Computed values

PBE gives tetragonal PZT 50/50 (I4mm) (+1.5% uniaxial strain along [001], other dimensions held) a reciprocal of the direction-averaged inverse hole effective mass of 0.568 m0, an energy difference ΔE with respect to the unstrained lattice of 0.132 meV/atom and a uniaxial normal stress (compression negative) of 0.588 GPa.
PBEsol predicts that trigonal Cu2InGaO4 (P-3m1) (remark: doubtful) has a reciprocal of the direction-averaged inverse hole effective mass of 2.908 m0.
r2SCAN predicts that triclinic GeSiS2Se2 (P1) (P1 order with 58% unlike pairs) (remark: doubtful) has a reciprocal of the direction-averaged inverse hole effective mass of 0.701 m0.
optB88-vdW predicts that tetragonal YSc2InN4 (I-4m2) (remark: doubtful) has a reciprocal of the direction-averaged inverse hole effective mass of 0.420 m0.
r2SCAN predicts that monoclinic GeSiO4 (P21) (remark: doubtful) has a reciprocal of the direction-averaged inverse hole effective mass of 2.829 m0.
GFN1-xTB (tight binding) gives GeSi11 (C2) a reciprocal of the direction-averaged inverse hole effective mass of 0.289 m0, a Hill-averaged shear modulus GH of 45.65 GPa, a Hill-averaged Young's modulus of 115.6 GPa, a Hill-averaged Poisson ratio of 0.267 and a Vickers hardness (empirical model) of 6.893 GPa.
PBEsol gives cubic perovskite PTO a reciprocal of the direction-averaged inverse hole effective mass of 0.426 m0.
PBE predicts that rhombohedral CsRbClI (R3m) (remark: doubtful) has a reciprocal of the direction-averaged inverse hole effective mass of 1.865 m0.
rSCAN predicts that orthorhombic Na2GeS3 (Cmc21) (on the lattice of Ag2GeS3) (remark: doubtful) has a reciprocal of the direction-averaged inverse hole effective mass of 1.829 m0.
PBEsol+D3 gives monoclinic Sn3GeSi2N8 (Pm) (-1% uniaxial strain along [001]) (remark: doubtful) a reciprocal of the direction-averaged inverse hole effective mass of 3.457 m0.
PBEsol gives P2Se5 (Fdd2) a reciprocal of the direction-averaged inverse hole effective mass of 0.834 m0.
GFN1-xTB (tight binding) gives rhombohedral SnSi7C8 (R3m) a reciprocal of the direction-averaged inverse hole effective mass of 1.678 m0.
mBJ gives tetragonal Na2Ba2H3F3 (P-4m2) (remark: doubtful) a reciprocal of the direction-averaged inverse hole effective mass of 3.342 m0.
PBEsol predicts that wurtzite-derived magnesium germanium nitride (+3% biaxial strain in the (001) plane, other dimensions held) has a reciprocal of the direction-averaged inverse hole effective mass of 0.523 m0, an energy difference ΔE with respect to the unstrained lattice of 23.51 meV/atom and a mean in-plane stress σ∥ (positive = tensile) of 10.15 GPa.
LDA gives monoclinic Cd3ZnSe4 (Pm) (+1.6% uniaxial strain along [100]) a reciprocal of the direction-averaged inverse hole effective mass of 0.146 m0, an energy difference ΔE with respect to the unstrained lattice of 1.540 meV/atom and a uniaxial normal stress (compression negative) of 1.207 GPa.
PBEsol predicts that rhombohedral Ag2TaNbO6 (R3) (+1.2% biaxial strain in the (0001) plane) has a reciprocal of the direction-averaged inverse hole effective mass of 2.026 m0, an energy difference ΔE with respect to the unstrained lattice of 2.296 meV/atom and a mean in-plane stress σ∥ (positive = tensile) of 2.738 GPa.
revPBE predicts that SrTiO3 (P4mm) (+1.6% biaxial strain in the (001) plane) has a reciprocal of the direction-averaged inverse hole effective mass of 1.261 m0, an energy difference ΔE with respect to the unstrained lattice of 4.927 meV/atom and a mean in-plane stress σ∥ (positive = tensile) of 4.047 GPa.
PBEsol predicts that monoclinic GeSi2N4 (Pm) has a reciprocal of the direction-averaged inverse hole effective mass of 1.127 m0.
PBEsol gives a 2D form of gallium(II) selenide (remark: doubtful) a reciprocal of the direction-averaged inverse hole effective mass of 3.213 m0.
PBEsol gives tetragonal SrPbTi2O6 (P4/mmm) (-1% biaxial strain in the (001) plane) (remark: doubtful) a reciprocal of the direction-averaged inverse hole effective mass of 0.812 m0.
optB88-vdW gives monoclinic GaAl7As4Sb4 (Cm) (+3% biaxial strain in the (100) plane) a reciprocal of the direction-averaged inverse hole effective mass of 0.153 m0.
LDA predicts that tetragonal PZO (P4mm) has a reciprocal of the direction-averaged inverse hole effective mass of 0.526 m0.
r²SCAN+rVV10 gives Mo2Se3Te (Imm2) a reciprocal of the direction-averaged inverse hole effective mass of 1.091 m0.
LDA predicts that rhombohedral AlIn2GaO6 (R3) has a reciprocal of the direction-averaged inverse hole effective mass of 1.874 m0.